## gas-phase dissociative electron attachment e⁻ + NbEtCl4 → NbEtCl3 + Cl⁻
PBE0-D3(BJ)//ωB97X-D3(BJ) results
remark: not checked against measurements
Eth (thermochemical, 0 K): -0.35 eV

## amorphous In-Ga-Zn oxide (In:Ga:Zn = 2:1:1), O atom (bonded to 2 In, 1 Ga and 1 Zn; 2.71 Å from the defect) at an O vacancy (charge +2; the missing O was bonded to 3 In; nearest metals In at 2.2 Å, In at 2.5 Å, Ga at 2.7 Å, Zn at 2.7 Å and Zn at 2.8 Å)
HSE06 on r2SCAN geometries results
remark: such values missed their lab check; a learned potential made the glass; includes a lasting rearrangement of the glass
C_Q (e²qQ/h) of ¹⁷O: 2.49 MHz

## vacuum-separated Hf0.5Zr0.5O2 (101) slab containing 6 cation planes and constructed from the tetragonal structure (space group P42/nmc), Miller indices referred to a 3.6 × 3.6 × 5.2 Å cell, alternating Hf and Zr planes, 2 H2O adsorbed per 45 Å² cell on each surface
r2SCAN+rVV10 results
remark: not checked against measurements; sensitive to the arrangement of H
bulk-referenced out-of-plane strain between cation planes 1 and 2 (labeled from the higher-vacuum-level side): 2.7 %
bulk-referenced out-of-plane strain between cation planes 2 and 3 (labeled from the higher-vacuum-level side): 0.8 %
bulk-referenced out-of-plane strain between cation planes 3 and 4 (labeled from the higher-vacuum-level side): 0.5 %
bulk-referenced out-of-plane strain between cation planes 4 and 5 (labeled from the higher-vacuum-level side): 0.7 %
bulk-referenced out-of-plane strain between cation planes 5 and 6 (labeled from the higher-vacuum-level side): 2.9 %

## titanium-doped tetragonal-phase Hf0.5Zr0.5O2 (P42/nmc), doping level 12.5% of cation sites, in-plane lattice fixed to the polar phase's (001) plane at 0% biaxial strain, most stable orientation of this phase, one Hf14Zr14Ti4O64 special quasirandom structure
DFT-LDA results
remark: the same calculation in r2SCAN+rVV10 missed its lab check; the tetragonal cell is distorted, and is tetragonal only on average
mean strain-clamped static permittivity, electronic plus ionic: 41.2
ε⊥ at constant strain (4-fold axis in-plane): 52.9
lowest principal clamped static permittivity ε^S: 20.1
median principal value of the static relative permittivity tensor, constant strain: 47.4
maximum principal static dielectric constant, strain-clamped: 56.0

## gas-phase reaction e + CBr2I → CBrI + Br⁺ + 2e
B2GP-PLYP-D3(BJ)//ωB97X-D3(BJ) results
remark: not checked against measurements
Eth (thermochemical, 0 K): 14.12 eV

## amorphous phase of La2Si2O7, reaction Si-O + H2O → Si-OH + H-O of one molecule with one Si-O bond, for one 1.59 Å Si–O bond chosen for a low-energy transition state, attacked Si bonded to 4 O, leaving O bonded to 1 Si and 2 La at 105° and 141° to that bond
PBE0-D3(BJ) on r2SCAN+rVV10 geometries results
remark: barely checked against measurements; a learned potential made the glass; other bonds change too; probably about 0.2 eV too low, to judge by coupled cluster on molecules; the search is unsure in glasses with a metal; the attacked bond doesn't fully break; a higher saddle may lie on the way
saddle-point energy (isolated molecule + pristine glass taken as zero): 0.18 eV

## the gas-phase dissociative ionization e⁻ + HSCH2CH2SH → CH2CH2SH + SH⁺ + 2 e⁻, parent molecule: 1,2-ethanedithiol
r2SCAN-D4//ωB97X-D3(BJ) results
remark: not checked against measurements
Eth (thermochemical, 0 K): 13.25 eV

## Pt(001)/P4mm-PbTiO3(001)/Pt(001) junction in short circuit, 17 cation planes thick, ending in PbO, fcc Pt strained to fit the film, abrupt single-domain model, with Ca in place of all the outermost cations at its top interface, polarized toward the top interface, at the interface that the polarization points away from
r2SCAN+rVV10 results
remark: not checked against measurements
out-of-plane separation Δz between the film's outermost cations and the electrode's terminating plane: 2.56 Å
interface-plane rumpling on the electrode side: 0.34 Å
electrode Bader charge (half nearest the interface): 0.46 e/nm²
mean Bader charge q_Bader of the film's outermost O: -1.11 e
height of the film's outermost O atom relative to its last cation plane: 0.35 Å

## Zn(C2H5)(hfac)* → Zn(C2H5)* + hfac* on the Cu(111) surface, hfac: hexafluoroacetylacetonate
harmonic transition-state theory on rev-vdW-DF2 results
remark: this method missed its lab check on barriers
log₁₀ of the forward rate constant kf (s⁻¹) at 200 °C: 10.1
log₁₀ of the forward rate constant kf (s⁻¹) at 300 °C: 10.6
log₁₀ of the forward rate constant kf (s⁻¹) at 400 °C: 10.9
base-10 logarithm of the per-site reverse rate constant in s⁻¹ at 300 °C and unit coverages: 12.3
log10 γ at 300 °C, γ = reaction probability per gas-surface collision: 0.0

## gas-phase reaction Zr(iBu)(NMe2)3 → Zr(NMe2)3 + iBu
PBE0-D3(BJ) results
remark: not checked against measurements
bond dissociation enthalpy at 298 K: 280.9 kJ/mol
ΔS_rxn at 298 K and 1 bar: 194 J/(mol K)

## gas-phase reaction Zn(acac)2(NHMe2) → Zn(acac)2 + HNMe2, acac: acetylacetonato
a collision-limit estimate on r2SCAN-D4//PBE0-D3(BJ) results
remark: not checked against measurements
common logarithm of an upper bound on the high-pressure-limit rate constant in s⁻¹ at 200 °C: 11.8
common logarithm of an upper bound on the high-pressure-limit rate constant in s⁻¹ at 300 °C: 12.9

## gas-phase dissociation Ru(NMe2)3 → Ru(NMe2)2 + NMe2
r2SCAN-D4//ωB97X-D3(BJ) results
remark: not checked against measurements
bond dissociation energy at 0 K: 2.96 eV

## monoclinic Ga2O3, C_O–Ca_Ga complex, q = 0, 6-coordinate Ga and 3-coordinate O sites, point group C1
RPBE at r2SCAN's lattice results
carbon–oxygen bond distance in the defect center: 1.426 Å

## Mo interstitial in a-SiO2, net charge +3, mean of per-cell minimum-energy sites
r2SCAN meta-GGA results
remark: this method missed its lab check; a learned potential made the glass
nearest-neighbour distance from Mo: 2.04 Å

## Y/Ti co-doped Hf0.5Zr0.5O2 (6.25/3.12 cat.%, antipolar o-phase, Pbca) with 1.56% of its O sites vacant for charge balance, σ = 0, single SQS configuration, Zr15Hf14Y2TiO63
r2SCAN meta-GGA results
remark: not checked against measurements
pseudocubic lattice parameter, shortest axis: 5.053 Å
intermediate pseudocubic lattice parameter: 5.084 Å
longest pseudocubic lattice parameter: 5.259 Å

## gas-phase ion-pair formation e⁻ + Ge(iPr)Cl3 → GeCl3⁻ + iPr⁺ + e⁻
B2GP-PLYP-D3(BJ)//ωB97X-D3(BJ) results
remark: not checked against measurements
Eth (thermochemical, 0 K): 6.72 eV

## amorphous 1:4:1 indium-gallium-zinc oxide, Ga atom (bonded to 4 O; 3.33 Å from the defect) at an O vacancy holding two H (charge +2; as one H on metal and a hydroxyl; the missing O was bonded to 1 In and 2 Ga; nearest metals Ga at 1.6 Å, Ga at 2.0 Å, In at 2.6 Å, Ga at 3.2 Å and Ga at 3.3 Å)
r2SCAN meta-GGA results
remark: not checked against measurements; a learned potential made the glass; without the cell's charged background, about 0.2 eV higher per unit of positive charge; with the core hole its sign may differ
ΔEB(Ga 1s, initial state) with respect to the pristine-film Ga average: -0.12 eV
initial-state Ga 1s core-level binding energy shift relative to the same atom in the defect-free structure: -0.02 eV

## gas-phase reaction WCl5 + Si(OH)(CH3)(OSiH3)2 → W(OSi(CH3)(OSiH3)2)Cl4 + HCl, second reactant: a molecular model of a silanol beside a methyl; surface modeled: a low-k organosilicate
ωB97X-D3(BJ) results
W–O internuclear separation for the new bond in the first-listed product: 1.79 Å
Mayer bond order of the new W-O bond in the first product: 1.31
Hirshfeld charge of W in the first product: 0.61 e
H-Cl distance (new bond, second product): 1.28 Å
H-Cl Mayer BO (bond formed, product 2): 0.99

## bare ruthenium(0001), reaction FC6H4NH2 → C6H5FN* + H* (by C-H scission), cell footprint 1.01 nm²
optB88-vdW//r2SCAN+rVV10 results
remark: r2SCAN+rVV10 missed its lab check on barriers
surface reaction barrier starting from the adsorbed state: 0.94 eV
ΔE‡ relative to the separated reactants: -1.68 eV

## Ru adatom on a freestanding 2H-MoSe2 monolayer
r2SCAN+rVV10 results
remark: the same atoms are lower as another defect; not checked against measurements
E_form of the neutral defect relative to bulk hcp Ru: 4.20 eV

## an isolated pair of neutral Kr and Ta atoms, lowest electronic state found, classical scattering by the repulsive part of the potential, by centre-of-mass energy
scalar-relativistic ωB97M-V results
remark: not checked against measurements
transport cross-section σtr at E = 100 eV: 5.13 Å²
transport cross-section σtr at E = 300 eV: 3.21 Å²
transport cross-section σtr at E = 1000 eV: 1.78 Å²
transport cross-section σtr at E = 3000 eV: 0.989 Å²

## amorphous In-Ga-O with In:Ga = 1:5, Ga atom (bonded to 5 O; 3.23 Å from the defect) at an O vacancy holding two H (charge +2; as one H on metal and a hydroxyl; the missing O was bonded to 1 In and 3 Ga; nearest metals Ga at 1.9 Å, Ga at 2.2 Å, Ga at 2.3 Å, In at 2.5 Å and Ga at 3.6 Å)
r2SCAN meta-GGA results
remark: not checked against measurements; a learned potential made the glass; without the cell's charged background, about 0.2 eV higher per unit of positive charge; with the core hole its sign may differ
ΔEB(Ga 1s, initial state) with respect to the pristine-film Ga average: -0.33 eV
initial-state Ga 1s core-level binding energy shift relative to the same atom in the defect-free structure: 0.10 eV

## the gas-phase reaction SnH3Et → SnH2Et + H
a collision-limit estimate on ωB97M(2)//PBE0-D3(BJ) results
remark: not checked against measurements
common logarithm of an upper bound on the high-pressure-limit rate constant in s⁻¹ at 200 °C: -18.5
common logarithm of an upper bound on the high-pressure-limit rate constant in s⁻¹ at 300 °C: -12.4
common logarithm of an upper bound on the high-pressure-limit rate constant in s⁻¹ at 400 °C: -8.0

## dissociative electron attachment to gas-phase CH2FI yielding CHFI⁻ + H
B2GP-PLYP-D3(BJ)//ωB97X-D3(BJ) results
remark: not checked against measurements
Eth (thermochemical, 0 K): 2.65 eV